Within r²SCAN, a Zn atom (bonded to 4 O; 2.36 Å from the defect) at interstitial H (charge -1; as a hydroxyl; nearest metals Zn at 2.4 Å, Zn at 2.4 Å, Ga at 2.5 Å, In at 2.9 Å and Ga at 2.9 Å) in InGaZnO4 (amorphous, low density, 5.53 g/cm³) (remark: such values missed their lab check; a learned potential made the glass; metals trap two of the electrons, and in HSE06 such forms are almost never as stable as charge +1; includes a lasting rearrangement of the glass) is found to have a C_Q (e²qQ/h) of ⁶⁷Zn of 29.7 MHz and an asymmetry parameter η of the electric field gradient tensor of 0.65.